## reaction MoCp(CO)2* → Mo(CO)2* + (Cp)* on Mo(110)
r2SCAN+rVV10//rev-vdW-DF2 results
remark: the same calculation in rev-vdW-DF2 missed its lab check; a much lower path may exist; DFT didn't follow the whole path
activation energy from the adsorbed reactant: 1.82 eV

## aqueous cleavage of the Si-O bond of Si(OH)3-OH by HF with acetic acid, 3 extra explicit H2O, [preassociated etchant] = 1 M, associative mechanism
LC-ωPBE-D3(BJ)/SMD//B3LYP-D4 results
remark: this method missed its lab check; the change with temperature is unreliable
common logarithm of the transition-state theory (TST) rate per bond per second with 1 molar pre-associated etchant at 80 °C: 3.7

## w-aluminum nitride, vacancy-hydrogen pair (V_N–H_i), charge +1, spin 1/2, about C1 symmetry, nucleus: N with 4 Al at 1.86 to 1.89 Å, 1.86 Å from the atom with the most spin, mean of 2 alike
HSE06 results
remark: this charge is never the stable one
a_iso(¹⁴N): 16.9 MHz
¹⁴N anisotropic hyperfine constant b (A∥ = a + 2b): 2.32 MHz
Voronoi spin population of the atom: 0.050 electrons
l = 0 projected spin population in the atom's PAW sphere: 0.006 electrons
N_p↑ − N_p↓ in the atom's PAW sphere: 0.029 electrons

## amorphous Al2O3 with a surface OH density of 7.2 nm⁻², C atom (bonded to 3 H and Si; one of 3 alike) of intact adsorbed SiMe3(OEt), surface coverage 0.90 nm⁻²
r2SCAN ΔSCF on r2SCAN+rVV10 geometries results
remark: not checked against measurements; one small patch, and a learned potential made the glass; the surface is metastable, as it has a lower form
core-level C 1s binding-energy shift (relative to C bonded to 3 H and Si in gaseous SiMe3(OEt)): 0.01 eV
initial-state part of the C 1s shift (relative to C bonded to 3 H and Si in gaseous SiMe3(OEt)): 0.75 eV
final-state (screening) part of the C 1s shift (relative to C bonded to 3 H and Si in gaseous SiMe3(OEt)): -0.74 eV

## reaction TaNBr* + H* → TaN* + HBr* on N-terminated ε-TaN(10-11)
harmonic transition-state theory on RPBE//rev-vdW-DF2 results
remark: probably too high; only an estimate, as no saddle converged
log10 of the forward rate constant in s⁻¹ at 200 °C, per site at unit coverages: -22.8
log10 of the forward rate constant in s⁻¹ at 300 °C, per site at unit coverages: -16.4
log10 of the forward rate constant in s⁻¹ at 400 °C, per site at unit coverages: -11.8
log10 of the backward rate constant in site⁻¹ s⁻¹ at 300 °C and unit coverages: 8.1

## low-density amorphous InGaZnO4 (5.24 g/cm³), Zn atom (neighbours O at 1.91, 1.96, 1.97 and 2.17 Å; nearest metal Zn at 3.02 Å; 2.62 Å from the defect) at interstitial H (charge +1; as a hydroxyl; nearest metals Zn at 2.4 Å, In at 2.6 Å, Zn at 2.6 Å, Zn at 2.8 Å and In at 2.9 Å)
HSE06 on r2SCAN geometries results
remark: such values missed their lab check; a learned potential made the glass
⁶⁷Zn C_Q: 29.2 MHz
EFG tensor asymmetry: 0.27

## silicon-I, magnesium on a lattice site, q = 0, S = 1, approx. C3v
DD-PBE0 on HSE06 geometries results
total spin-up minus spin-down population of the Mg atoms: 0.20 electrons
total spin-up minus spin-down population of the Si atoms: 1.80 electrons

## monoclinic HZO (space group Pc, monoclinic), migration of the cobalt interstitial, an ordered alloy, path: the lowest for long-range travel along one line, charge +3
r²SCAN results
remark: a change of spin could lower the barrier; a rival form or path lies close; the supercell may bias an open shell's anisotropy; not checked against measurements
lowest principal value of the migration dipole tensor, P_saddle − ⟨P_ground⟩ with the ground state averaged over its orientations (positive when it dilates the lattice): -9.6 eV
middle eigenvalue of ΔP = P_saddle − ⟨P_ground state⟩, with ⟨ ⟩ the average over orientations (positive for lattice expansion): 1.4 eV
ΔP_max, largest principal elastic dipole of the transition state after subtracting the orientation-averaged ground-state dipole (positive for dilatation of the crystal): 8.8 eV

## the gas-phase dissociative ionization e⁻ + GaMe(NMe3) → GaMe⁺ + NMe3 + 2 e⁻
PBE0-D3(BJ)//ωB97X-D3(BJ) results
remark: not checked against measurements
thermodynamic energy threshold E_thr at 0 K: 8.20 eV

## gas-phase dissociative ionization e⁻ + SiCl2(SMe) → SiCl2 + SMe⁺ + 2 e⁻
r2SCAN-D4//ωB97X-D3(BJ) results
remark: not checked against measurements
thermodynamic energy threshold E_thr at 0 K: 11.22 eV

## OH-terminated amorphous SiO2 (4.1 OH nm⁻²), reaction [C11H19O2]* + MoCl5 → Cl* + [C11H19O2]MoCl4* at a full inhibitor layer of 2,2,6,6-tetramethyl-3,5-heptanedione (enol) (bound by Hthd + OH* → C11H19O2* + H2O; 1.4 per nm²), less one molecule per cell,, in-plane cell area 1.45 nm², pressure of the gas 10 Pa
transition-state theory on rev-vdW-DF2//r2SCAN+rVV10 results
remark: not checked against measurements; from a constrained structure, not a true saddle; one patch of a glass that a learned potential made; the final products' energy is unknown; the slab has a lower form; with estimated vibrations
log10(net TOF / s⁻¹) at 250 °C, without competing reactions: -29.6
log10(net TOF / s⁻¹) at 400 °C, without competing reactions: -23.1
log10(net TOF / s⁻¹) at 550 °C, without competing reactions: -19.0

## gaseous TaOI, name: iodooxotantalum
CCSD(T)//ωB97X-D3(BJ) results
remark: not checked against measurements; a ground state's spin is unsure
vertical ionization potential: 7.72 eV
AIE: 7.61 eV
adiabatic electron affinity (AEA): 2.05 eV

## planar-constrained hexagonal h-AlN with 16.7% of the cations replaced by Zn and 8.33% by V, fully relaxed, single Al36Zn8V4N48 SQS
HSE06 on r2SCAN+rVV10 geometries results
remark: not checked against measurements; a structure has almost no gap, so the k-mesh may be too coarse
ΔE relative to wurtzite: 234.3 meV per formula unit

## IrF5(a) + AlH3F(a) → IrHF5(a) + AlH2F(a) on an Ir(111) surface
r2SCAN+rVV10//rev-vdW-DF2 results
remark: the same calculation in rev-vdW-DF2 missed its lab check; a bond is so stretched that an adsorbate may be little more than its pieces; the barrier may be far too high, as the path may not begin at the reactant's lowest pose; no saddle, and the path may rise further
forward barrier on the proposed reaction coordinate, measured from the reactants adsorbed apart from each other: 2.60 eV

## N ingress at the Al-terminated (100) face of RuAl, N coverage 9.8 nm⁻² (7 per cell), least strongly bound atom, lowest-energy adsorption site → lowest-energy subsurface site (depth ≤ 2.15 Å), others stay on the surface
rev-vdW-DF2 + harmonic transition-state theory results
remark: not checked against measurements
lg(k/s⁻¹) at 200 °C: -20.0
lg(k/s⁻¹) at 300 °C: -14.2
lg(k/s⁻¹) at 400 °C: -10.1

## monoclinic HfO2 (space group P21/c), Er on Hf's site, with the pure elements as reservoirs
r2SCAN with HSE06 band edges results
remark: the guest's 4f shell is frozen; not checked against measurements
defect formation energy at mid-gap: 0.91 eV
stable charge state q at midgap E_F: -1 e

## gas-phase ion-pair formation e⁻ + n-C3F7OCF=CF2 → CF2CFOCF2CF2⁺ (rearranged) + CF3⁻ + e⁻, parent molecule: perfluoro(propyl vinyl ether)
B2GP-PLYP-D3(BJ)//ωB97X-D3(BJ) results
remark: not checked against measurements
thermodynamic energy threshold E_thr at 0 K: 10.33 eV

## aqueous oxidation of the Si-H bond of Si(NH2)3-H (a cluster model of hydrogen-rich nitride or polysilazane) by H2O2, 1 M etchant, +3 explicit H2O, multi-step oxidation
r2SCAN-D4/SMD//B3LYP-D4 results
remark: this method missed its lab check
reactant-complex free energy at 25 °C, referenced to the free reactants: 4.1 kJ/mol
ΔG of the first intermediate (adduct) vs. separated reactants at 25 °C: -25.9 kJ/mol
relative Gibbs energy of TS2 (hydrogen transfer, 25 °C, separated reactants as zero): -17.0 kJ/mol
ΔG(IM2) relative to isolated reactants (adduct, T = 25 °C): -17.1 kJ/mol
TS3 free energy referenced to the free reactants (Si-O bond making, 25 °C): 33.0 kJ/mol
ΔG(INT3, adduct) vs. separated reactants at 25 °C: 27.0 kJ/mol

## bcc Fe Σ19[1-10](116) STGB
r²SCAN results
remark: r2SCAN probably overstates its magnetism
distance from the center of the largest interstitial hole to the nearest nucleus: 1.90 Å

## removal of SiH3O from gaseous GeCl3(OSiH3) to leave GeCl3
B2GP-PLYP-D3(BJ)//ωB97X-D3(BJ) results
remark: not checked against measurements
bond dissociation energy (BDE) at 0 K: 4.44 eV

## a-InZnO (In:Zn = 1:3), Zn atom (neighbours O at 1.91, 1.91 and 1.92 Å; H at 1.80 Å; nearest metal Zn at 2.84 Å; 1.8 Å from the defect) at an O vacancy holding two H (charge +1; as two H on metals; the missing O was bonded to 1 In and 3 Zn; nearest metals In at 1.9 Å, Zn at 2.1 Å, Zn at 2.2 Å, Zn at 2.4 Å and In at 3.3 Å)
HSE06 on r2SCAN geometries results
remark: a learned potential made the glass; the structure isn't a minimum in HSE06; this form is never the stable one in HSE06
site-projected s spin magnetisation (PAW sphere): -0.008 electrons
n_p↑ − n_p↓ within the atomic PAW sphere: 0.014 electrons
local d spin magnetization in the PAW sphere: 0.037 electrons

## zinc-blende AlAs (space group F-43m), interstitial Ag, in the growth that favours it most, with chemical potentials relative to the elements of 0 eV for Ag
r2SCAN with HSE06 band edges results
remark: a lower state may be missing; not checked against measurements
energy of formation for net charge +1 with the electron chemical potential at the VBM: 0.89 eV
energy of formation for net charge 0 with the electron chemical potential at the VBM: 2.80 eV
energy of formation for net charge -1 with the electron chemical potential at the VBM: 5.00 eV
defect formation energy at mid-gap: 1.93 eV

## bare TiN(100) surface, Hf atom (bonded to 4 O, and to N of the surface) of intact adsorbed Hf(OMe)4, surface coverage 0.86 nm⁻²
RPBE ΔSCF on r2SCAN+rVV10 geometries results
remark: its lab check passed, but had no case like this; its calibration, in a metal, may not carry over; less sure for a transition metal in a compound
Hf 4f7/2 BE (vs. E_F, one-point calibration to experiment): 15.78 eV

## gas-phase reaction Hf(vinyl)Cl3 → HfHCl3 + C2H2
ωB97M-V//PBE0-D3(BJ) results
remark: not checked against measurements
molar enthalpy of reaction, Δ_rH_m, at 298 K: 190.0 kJ/mol
reaction free energy at 298 K and 1 bar: 151 kJ/mol
reaction free energy at 500 K and 1 bar: 123 kJ/mol
reaction free energy at 700 K and 1 bar: 94 kJ/mol

## V_Ge near the interface of a pseudomorphic Si0.75Ge0.25 epilayer on Si(001), distance from interface 1 into Si0.75Ge0.25 = 0.7 Å, 4 bonds to Si
TASK results
remark: one site in one model; one charge is only metastable; a nearby site is lower; a lower state of another sort isn't counted; the same calculation in HSE06 missed its lab check
+2/+1 CTL relative to the Si0.75Ge0.25 VBM: -0.31 eV
+1/0 CTL relative to the Si0.75Ge0.25 VBM: -0.30 eV

## heavily beryllium-doped InP (F-43m, 1.2×10²¹ dopant atoms/cm³ on 6.25% of the indium sites), without spin-orbit coupling, r2SCAN+rVV10 cell size and shape kept as before doping, periodically spaced neutral dopants
LAK on r2SCAN geometries results
remark: the same calculation in HSE06 missed its lab check
calculated energy gap change of the dopant-free host with an equal number of holes in a homogeneous neutralizing background: 0.018 eV
blue shift of the absorption edge of the undoped host at the same hole concentration in jellium: 0.477 eV
conductivity effective mass of the undoped host with an equal hole concentration in jellium: 0.581 mₑ
bare plasma energy of the undoped host with the same number of holes in jellium: 1.71 eV

## non-crystalline In–Ga–Zn oxide with [In]:[Ga]:[Zn] = 1:3:6, O atom (neighbours Ga at 1.90 Å (which has 5 O), Zn at 1.91 Å (4 O), Zn at 2.01 Å (5 O), Zn at 2.22 Å (4 O)), defect-free quenched configuration #4, spectral broadening 1 eV, measured ZnO peak used as the energy calibration standard
r2SCAN with half a core hole results
remark: not checked against measurements; a learned potential made the glass
O K-edge XAS peak cross-section (1st of 3 peaks): 1.33 Mb
O K-edge absorption cross section at the 2nd of 3 peaks: 0.77 Mb
photoabsorption cross-section σ at the 3rd of 3 O K-edge peaks: 0.89 Mb

## ML CuInP2S6 (CuInP2S6 prototype), at -2% biaxial strain, uniform polarization reversal at fixed lattice, at the transition state
r2SCAN+rVV10 results
remark: not checked against measurements
Cu-S distance (Cu with 6 neighbors): 2.55 Å
In-S distance (In with 6 neighbors): 2.64 Å

## Cu(111) carrying one adatom, reaction Cu(HCOO)* → Cu(HCOO)(g) at the added Cu atom (originally bonded to 3 Cu), A = 1.37 nm² per surface cell
r2SCAN+rVV10 results
remark: not checked against measurements
energy required for desorption of the etch product: 3.41 eV

## rutile TiO2 with 2 Al for Ti and 1 O vacancy in 24 formula units, lowest arrangement found, stress-free, space group Amm2, the ideal rutile cell's axes a ≤ b
PBEsol on r2SCAN+rVV10 geometries results
remark: not checked against measurements
average Born effective charge of O along the a axis: -2.85 e
⟨Z*_bb⟩ of O: -2.85 e
average c-axis Born charge of oxygen: -3.54 e

## polar orthorhombic (Pca21) ZrO2 with Y on 12.5% of the cation sites and F on 6.25% of the anion sites, fully relaxed, single Zr28Y4O60F4 SQS
HSE06 results
remark: not checked against measurements
average high-frequency dielectric constant ε_∞: 4.45

## the gas-phase dissociation Mg(NH2)(NEtMe)⁺ → Mg(NEtMe)⁺ (rearranged) + NH2
ωB97M-V//ωB97X-D3(BJ) results
remark: not checked against measurements
dissociation energy D_0: 3.08 eV